{"formula": "Pd2Se3", "sg": "R-3c", "xc": "OFR2", "calculated bandgap [eV]": 0.00}